DFT results

We ran r²SCAN+rVV10 on one H2O molecule in amorphous GeS2 (at one cell's lowest site, centred 2.37 Å from the nearest atom of the undisturbed glass, closest contact O to Ge 2.00 Å, at rest) (remark: a learned potential made the glass; bonds of the glass change) and found that its ω_harm of the guest (highest mode, fixed host) is 3290 cm⁻¹, its harmonic wavenumber ν̃ of the 2nd highest guest mode in a rigid glass matrix is 3190 cm⁻¹, its 3rd highest harmonic eigenfrequency of the guest with the glass immobilised is 1520 cm⁻¹, its harmonic wavenumber ν̃ of the 4th highest guest mode in a rigid glass matrix is 840 cm⁻¹, its harmonic wavenumber ν̃ of the 5th highest guest mode in a rigid glass matrix is 740 cm⁻¹ and its harmonic wavenumber ν̃ of the 6th highest guest mode in a rigid glass matrix is 430 cm⁻¹.
When the SiH(SiH3)F-H + HO2⁻ reaction (aqueous Si-H oxidation, cluster model of Si) (3 further explicit waters, etchant at 1 mol/L, multistep oxidation) is calculated with PBE0-D3(BJ)/SMD//B3LYP-D4 (remark: this method missed its lab check), the free energy of the adduct intermediate relative to the isolated reactants at 25 °C is -29.2 kJ/mol, the second transition-state free energy at 25 °C for oxygen–hydrogen bond formation with hydrogen transfer and cleavage of the Si–H and O–O bonds, referenced to infinitely separated reactants is 20.2 kJ/mol and the ΔG_PC relative to isolated reactants (T = 25 °C) is -449.9 kJ/mol.
We ran RPBE on Sn impurity at the hcp Ru (11-24)[1-100] symmetric tilt GB (1.55 solute atoms per nm²) (remark: the same calculation in r2SCAN missed its lab check) and found that its energy change on moving the solute from its most stable bulk Ru site to the most stable segregation site (negative if bound) is -1.08 eV.
We ran rev-vdW-DF2//r²SCAN+rVV10 on the etch step *OH + *OH → *O + H2O(g) (H2O forming from OH and a neighbouring OH; once the site has reacted with 2 HF) on bare monoclinic ZrO2(001) (1.07 nm² cell) (remark: not checked against measurements; the initial surface may have a lower form; the surface is metastable, as it has a lower form) and found that its net energy change of the reaction ending in isolated products is 2.10 eV and its ΔE to the adsorbed products, before desorption is 0.88 eV.
We ran RPBE on rescaled PBEsol geometries on the step along [-111] on the (211) surface of W in Im-3m (unreconstructed, one layer high) (remark: not checked against measurements; not converged with the slab's thickness or the k-mesh; not resolved from the numerical error) and found that its step interaction parameter A (E_int/L = A/w² for step length L and terrace width w) is -465 meV Å.
When the reaction Si-H* + W(NtBu)2(NMe2)2 → Si-NMe2* + WH(NtBu)2(NMe2) (ligand's swap with surface hydrogen) on Si(100)-(2×1) with a monolayer of hydrogen (one H on every dimerized Si) (1.18 nm² cell) is calculated with HSE06-D3(BJ)//r²SCAN+rVV10 with a ωB97M-V cluster correction (remark: not checked against measurements), the reaction barrier with respect to the adsorbed initial state is 0.95 eV, the transition-state energy relative to the separated reactants is 0.06 eV, the reverse activation barrier E_a,r with respect to the adsorbed products is 0.86 eV and the overall barrier height including desorption, max(E_j − E_i) over all states i and later states j is 0.95 eV.
We ran r2SCAN on a Ga atom (bonded to 4 O; to 5 O without the defect; 2.27 Å from the defect) at an O vacancy with one H 3.1 Å away (charge -1; as H on metal; the missing O was bonded to 1 In, 2 Ga and 1 Zn; the metals nearest to the vacant site are Zn at 1.6 Å, In at 2.0 Å, Ga at 2.3 Å, In at 3.2 Å and Ga at 3.4 Å) in low-density a-InGaZnO4 model with ρ = 5.24 g·cm⁻³ (remark: not checked against measurements; a learned potential made the glass; it may ionize in a larger cell; metals trap two of the electrons, and in HSE06 such forms are almost never as stable as charge +1; without the cell's charged background, about 0.2 eV higher per unit of positive charge; with the core hole its sign may differ) and found that its initial-state chemical shift of the Ga 1s binding energy from its mean in the defect-free film is -0.10 eV and its initial-state Ga 1s core-level shift (CLS) from the same atom's binding energy in the pristine structure is 0.47 eV.
When a Ga atom (neighbours O at 1.83, 1.84 and 1.85 Å; H at 1.65 Å; nearest metal Zn at 3.05 Å; 1.65 Å from the defect) at an O vacancy holding one H (charge -1; as H on metal; the missing O was bonded to 1 In and 2 Ga; nearest metals Ga at 1.9 Å, Ga at 1.9 Å, Zn at 3.0 Å, Ga at 3.1 Å and Ga at 3.2 Å) in amorphous In-Ga-Zn-O (In:Ga:Zn = 1:2:1) is calculated with LAK ΔSCF on r²SCAN geometries (remark: not checked against measurements; a learned potential made the glass; it may ionize in a larger cell; metals trap two of the electrons, and in HSE06 such forms are almost never as stable as charge +1; includes a lasting rearrangement of the glass; without the cell's charged background, about 0.2 eV higher per unit of positive charge), the Ga 2p core-level binding energy shift relative to the Ga average in the defect-free film is -0.21 eV.